DFT (PBE) predicts that BaTi2HfO6 (barium titanium hafnium oxide) (P4/mmm) has a density of states within about 0.2 eV of the Fermi level of 0.490 states/eV per atom, a spin polarisation near the Fermi level of 3.94 % and a largest spin moment on one atom of 0.073 μB.

PBEsol+D3(BJ) predicts that rutile tellurium dioxide has a shear modulus (Hill average) of 48.39 GPa, a Young's modulus (Hill average) of 132.3 GPa, an elastic constant C11 of 185.9 GPa, an elastic constant C12 of 152.4 GPa, an elastic constant C13 of 141.5 GPa and an elastic constant C33 of 268.3 GPa. In experiments on TeO2 (P41212), the Young's modulus is 45 GPa. In experiments on TeO2 (amorphous), the shear modulus is 20.6 GPa (298 K, ultrasonic).

DFT-LDA gives MgSnO2 (P4/nmm) (remark: doubtful: it includes the strain energy of another functional's geometry) a formation energy of -2.06 eV/atom.

GFN1-xTB (tight binding) gives GaInPAs (R3m) (uniaxial [0001] strain of +1.5%, laterally clamped) an energy relative to the unstrained cell of 2.009 meV/atom and a uniaxial stress, positive in tension of 1.744 GPa.

r2SCAN+rVV10 gives Sc2In2AlN5 (scandium indium aluminum nitride) (R3m) (remark: doubtful: it includes the strain energy of another functional's geometry) a formation energy of -1.16 eV/atom.

HSE06@PBE gives GeSi5C6 (P3m1) (at the lattice parameters of SnSi5C6) a calculated band gap of 2.66 eV.

GFN1-xTB (tight binding) predicts that Al4PAs3 (R3m) has an elastic constant C44 of 25.80 GPa, a Poisson's ratio (Hill average) of 0.306, a Vickers hardness (empirical estimate) of 4.552 GPa, a longitudinal speed of sound in a polycrystal of 5.555 km/s, a transverse speed of sound in a polycrystal of 2.934 km/s and an elastic Debye temperature of 350.9 K.

DFT (PBE) predicts that Al2NP (P3m1) has a formation energy of -0.67 eV/atom.